First-principles data

1. amorphous InGaZnO4 (cooled at 3 K/ps), O atom (bonded to 2 Ga and 1 Zn; 3.40 Å from the defect) at interstitial H (charge +1; as a hydroxyl; nearest metals Zn at 2.6 Å, Ga at 2.6 Å, Zn at 2.7 Å, In at 2.8 Å and In at 3.2 Å): DFT-r2SCAN (remark: not checked against measurements; a learned potential made the glass; includes a lasting rearrangement of the glass; without the cell's charged background, about 0.2 eV higher per unit of positive charge; with the core hole its sign may differ) initial-state oxygen 1s core-electron binding energy minus its mean value in the film without defects 0.38 eV, initial-state O 1s core-level binding energy shift relative to the same atom in the defect-free structure 0.24 eV
2. a-In–Ga–Zn–O with cation ratio In:Ga:Zn = 3:1:2, O atom (bonded to 4 In; 3.90 Å from the defect) at an O vacancy (charge +2; the missing O was bonded to 2 In and 2 Zn; nearest metals Zn at 2.1 Å, In at 2.4 Å, In at 2.5 Å, Zn at 2.5 Å and In at 3.2 Å): DFT-r2SCAN (remark: not checked against measurements; a learned potential made the glass; without the cell's charged background, about 0.2 eV higher per unit of positive charge; with the core hole its sign may differ) initial-state oxygen 1s core-electron binding energy minus its mean value in the film without defects 0.23 eV, initial-state O 1s core-level binding energy shift relative to the same atom in the defect-free structure 0.52 eV
3. amorphous In-Zn oxide (In:Zn = 1:3), O atom (bonded to 1 In and 3 Zn; 2.76 Å from the defect) at an O vacancy holding two H (charge +2; as one H on metal and a hydroxyl; the missing O was bonded to 2 In and 2 Zn; nearest metals Zn at 1.8 Å, Zn at 2.3 Å, In at 2.5 Å, In at 2.6 Å and Zn at 2.8 Å): DFT-r2SCAN (remark: not checked against measurements; a learned potential made the glass; without the cell's charged background, about 0.2 eV higher per unit of positive charge; with the core hole its sign may differ) initial-state oxygen 1s core-electron binding energy minus its mean value in the film without defects 0.71 eV, initial-state O 1s core-level binding energy shift relative to the same atom in the defect-free structure 0.12 eV
4. a-In–Ga–Zn–O with cation ratio In:Ga:Zn = 1:2:1, O atom (bonded to 1 In and 2 Ga; 3.58 Å from the defect) at an O vacancy holding two H (charge +2; as one H on metal and a hydroxyl; the missing O was bonded to 1 Ga and 3 Zn; nearest metals Zn at 1.8 Å, Zn at 1.9 Å, Zn at 2.1 Å, Ga at 2.4 Å and In at 3.4 Å): DFT-r2SCAN (remark: not checked against measurements; a learned potential made the glass; without the cell's charged background, about 0.2 eV higher per unit of positive charge; with the core hole its sign may differ) initial-state oxygen 1s core-electron binding energy minus its mean value in the film without defects 0.23 eV, initial-state O 1s core-level binding energy shift relative to the same atom in the defect-free structure 0.52 eV
5. amorphous In-Zn mixed oxide with a molar In-to-Zn ratio of 1:1, O atom (bonded to 3 In and 1 Zn; 3.34 Å from the defect) at an O vacancy (charge 0; the missing O was bonded to 1 In and 3 Zn; nearest metals In at 1.5 Å, Zn at 1.7 Å, Zn at 2.4 Å, Zn at 2.4 Å and In at 3.4 Å): DFT-r2SCAN (remark: not checked against measurements; a learned potential made the glass; with the core hole its sign may differ) initial-state oxygen 1s core-electron binding energy minus its mean value in the film without defects 0.37 eV, initial-state O 1s core-level binding energy shift relative to the same atom in the defect-free structure -0.17 eV
6. amorphous In-Ga-Zn oxide (In:Ga:Zn = 2:1:1), O atom (bonded to 2 In and 1 Zn; 2.95 Å from the defect) at an O vacancy holding one H (charge +1; as H on metal; the missing O was bonded to 3 In and 1 Zn; nearest metals In at 1.9 Å, In at 2.2 Å, In at 2.3 Å, Ga at 3.5 Å and Zn at 3.5 Å): DFT-r2SCAN (remark: not checked against measurements; a learned potential made the glass; includes a lasting rearrangement of the glass; without the cell's charged background, about 0.2 eV higher per unit of positive charge; with the core hole its sign may differ) initial-state oxygen 1s core-electron binding energy minus its mean value in the film without defects -0.69 eV, initial-state O 1s core-level binding energy shift relative to the same atom in the defect-free structure 0.04 eV
7. amorphous In-Ga mixed oxide with a molar In-to-Ga ratio of 1:5, O atom (bonded to 1 In and 2 Ga; to 1 In and 3 Ga without the defect; 2.78 Å from the defect) at an O vacancy (charge 0; the missing O was bonded to 2 In and 2 Ga; nearest metals In at 2.0 Å, In at 2.0 Å, Ga at 2.1 Å, Ga at 2.5 Å and Ga at 3.1 Å): DFT-r2SCAN (remark: not checked against measurements; a learned potential made the glass; with the core hole its sign may differ) initial-state oxygen 1s core-electron binding energy minus its mean value in the film without defects -0.04 eV, initial-state O 1s core-level binding energy shift relative to the same atom in the defect-free structure -0.20 eV
8. a-In–Ga–Zn–O with cation ratio In:Ga:Zn = 1:1:2, O atom (bonded to 2 Ga and 2 Zn; to 1 In, 1 Ga and 1 Zn without the defect; 1.94 Å from the defect) at an O vacancy (charge +2; the missing O was bonded to 2 Ga and 1 Zn; nearest metals Zn at 1.9 Å, Ga at 2.2 Å, Zn at 2.5 Å, Zn at 2.6 Å and Ga at 2.9 Å): DFT-r2SCAN (remark: not checked against measurements; a learned potential made the glass; includes a lasting rearrangement of the glass; without the cell's charged background, about 0.2 eV higher per unit of positive charge; with the core hole its sign may differ) initial-state oxygen 1s core-electron binding energy minus its mean value in the film without defects 0.41 eV, initial-state O 1s core-level binding energy shift relative to the same atom in the defect-free structure 0.31 eV
9. a-In–Ga–Zn–O with cation ratio In:Ga:Zn = 1:1:4, O atom (bonded to 1 In and 2 Zn; 3.74 Å from the defect) at an O vacancy holding two H (charge +2; as one H on metal and a hydroxyl; the missing O was bonded to 1 In and 3 Zn; nearest metals Zn at 1.9 Å, Zn at 2.0 Å, Zn at 2.4 Å, In at 2.6 Å and Ga at 3.1 Å): DFT-r2SCAN (remark: not checked against measurements; a learned potential made the glass; without the cell's charged background, about 0.2 eV higher per unit of positive charge; with the core hole its sign may differ) initial-state oxygen 1s core-electron binding energy minus its mean value in the film without defects -0.32 eV, initial-state O 1s core-level binding energy shift relative to the same atom in the defect-free structure 0.29 eV
10. a-In–Ga–Zn–O with cation ratio In:Ga:Zn = 1:4:1, O atom (bonded to 3 Ga; 3.79 Å from the defect) (the highest in shift of 3 such) at interstitial H (charge -1; as a hydroxyl; nearest metals Ga at 2.4 Å, In at 2.4 Å, Ga at 2.6 Å, Ga at 2.7 Å and Ga at 3.3 Å): DFT-r2SCAN (remark: not checked against measurements; a learned potential made the glass; metals trap two of the electrons, and in HSE06 such forms are almost never as stable as charge +1; includes a lasting rearrangement of the glass; without the cell's charged background, about 0.2 eV higher per unit of positive charge; with the core hole its sign may differ) initial-state oxygen 1s core-electron binding energy minus its mean value in the film without defects 0.35 eV, initial-state O 1s core-level binding energy shift relative to the same atom in the defect-free structure 0.20 eV
11. amorphous In-Ga oxide (In:Ga = 1:2), O atom (bonded to 2 In and 1 Ga; 3.16 Å from the defect) at an O vacancy holding one H (charge +1; as H on metal; the missing O was bonded to 2 In and 1 Ga; nearest metals Ga at 1.9 Å, In at 2.2 Å, In at 2.4 Å, Ga at 3.0 Å and Ga at 3.4 Å): DFT-r2SCAN (remark: not checked against measurements; a learned potential made the glass; without the cell's charged background, about 0.2 eV higher per unit of positive charge; with the core hole its sign may differ) initial-state oxygen 1s core-electron binding energy minus its mean value in the film without defects -0.11 eV, initial-state O 1s core-level binding energy shift relative to the same atom in the defect-free structure 0.07 eV
12. a-In–Ga–Zn–O with cation ratio In:Ga:Zn = 10:1:1, O atom (bonded to 4 In; 3.42 Å from the defect) at an O vacancy holding two H (charge 0; as two H on metals; the missing O was bonded to 3 In and 1 Zn; nearest metals In at 2.1 Å, In at 2.2 Å, Zn at 2.3 Å, In at 3.1 Å and In at 3.2 Å): DFT-r2SCAN (remark: not checked against measurements; a learned potential made the glass; with the core hole its sign may differ) initial-state oxygen 1s core-electron binding energy minus its mean value in the film without defects -0.21 eV, initial-state O 1s core-level binding energy shift relative to the same atom in the defect-free structure -0.18 eV
13. amorphous In-Zn mixed oxide with a molar In-to-Zn ratio of 5:1, O atom (bonded to 4 In; 3.04 Å from the defect) at an O vacancy holding two H (charge +2; as one H on metal and a hydroxyl; the missing O was bonded to 3 In; nearest metals In at 2.1 Å, In at 2.1 Å, In at 2.3 Å, In at 3.4 Å and In at 3.6 Å): DFT-r2SCAN (remark: not checked against measurements; a learned potential made the glass; includes a lasting rearrangement of the glass; without the cell's charged background, about 0.2 eV higher per unit of positive charge; with the core hole its sign may differ) initial-state oxygen 1s core-electron binding energy minus its mean value in the film without defects 0.67 eV, initial-state O 1s core-level binding energy shift relative to the same atom in the defect-free structure 0.05 eV
14. a-In–Ga–Zn–O with cation ratio In:Ga:Zn = 5:1:6, O atom (bonded to 4 Zn; 3.14 Å from the defect) at interstitial H (charge +1; as a hydroxyl; nearest metals Zn at 2.4 Å, Zn at 2.4 Å, In at 2.5 Å, Zn at 2.8 Å and In at 2.9 Å): DFT-r2SCAN (remark: not checked against measurements; a learned potential made the glass; without the cell's charged background, about 0.2 eV higher per unit of positive charge; with the core hole its sign may differ) initial-state oxygen 1s core-electron binding energy minus its mean value in the film without defects 0.16 eV, initial-state O 1s core-level binding energy shift relative to the same atom in the defect-free structure 0.07 eV
15. amorphous In-Zn mixed oxide with a molar In-to-Zn ratio of 1:2, O atom (bonded to 1 In and 3 Zn; 2.88 Å from the defect) at an O vacancy (charge +2; the missing O was bonded to 1 In and 3 Zn; nearest metals Zn at 2.0 Å, Zn at 2.2 Å, In at 2.4 Å, Zn at 2.7 Å and Zn at 3.3 Å): DFT-r2SCAN (remark: not checked against measurements; a learned potential made the glass; includes a lasting rearrangement of the glass; without the cell's charged background, about 0.2 eV higher per unit of positive charge; with the core hole its sign may differ) initial-state oxygen 1s core-electron binding energy minus its mean value in the film without defects 0.05 eV, initial-state O 1s core-level binding energy shift relative to the same atom in the defect-free structure 0.03 eV
16. amorphous In-Ga mixed oxide with a molar In-to-Ga ratio of 1:1, O atom (neighbours Ga at 1.88 Å (which has 4 O), In at 2.06 Å (5 O), Ga at 2.17 Å (4 O); 2.84 Å from the defect) at an O vacancy holding one H (charge +1; as H on metal; the missing O was bonded to 1 In and 2 Ga; nearest metals Ga at 1.8 Å, Ga at 2.2 Å, In at 2.5 Å, Ga at 2.8 Å and In at 3.6 Å): DFT-r2SCAN (remark: not checked against measurements; a learned potential made the glass; without the cell's charged background, about 0.2 eV higher per unit of positive charge; with the core hole its sign may differ) initial-state oxygen 1s core-electron binding energy minus its mean value in the film without defects -0.14 eV, initial-state O 1s core-level binding energy shift relative to the same atom in the defect-free structure -0.32 eV